According to transition-state theory on ωB97M-V//r²SCAN+rVV10, the reaction O-H* + Ru(chd)(CO)3 → O-Ru(CO)3(chd·H)* (Ru(chd)(CO)3 = tricarbonyl(1,3-cyclohexadiene)ruthenium) at a full inhibitor layer of acetic acid (bound by AcOH + OH* → C2H3O2* + H2O; 0.7 per nm²) on methylated amorphous SiO2 with 2.8 Si-CH3/nm² and 1.4 OH/nm² (model of SiOCH) (in-plane cell area 1.45 nm², pressure of the gas 10 Pa) (remark: not checked against measurements; a higher saddle may lie on the way; an unconfirmed saddle; one patch of a glass that a learned potential made; the product can fall back, so it assumes a further step that takes 1 s; the slab may have a lower form; with estimated vibrations) has a log10 of the net rate per site in s⁻¹, ignoring competing reactions (150 °C) of -38.4, a log10 of the net rate per site in s⁻¹, ignoring competing reactions (250 °C) of -34.1 and a log10 of the net rate per site in s⁻¹, ignoring competing reactions (350 °C) of -31.1.
According to transition-state theory on rev-vdW-DF2//r²SCAN+rVV10, the reaction [C6H6N]* + MoOCl4 → Cl* + [C6H6N]MoOCl3 at a full inhibitor layer of aniline (bound by aniline + OH* → C6H6N* + H2O; 4.5 per nm²), less one molecule per cell, on a-Al2O3 with a surface OH coverage of 7.2 per nm² (in-plane cell area 1.11 nm², pressure of the gas 10 Pa) (remark: not checked against measurements; from a constrained structure, not a true saddle; one patch of a glass that a learned potential made; the slab has a lower form; with estimated vibrations) has a log10 of the net rate per site in s⁻¹, ignoring competing reactions (250 °C) of 0.0, a log10 of the net rate per site in s⁻¹, ignoring competing reactions (400 °C) of -0.1 and a log10 of the net rate per site in s⁻¹, ignoring competing reactions (550 °C) of -0.2.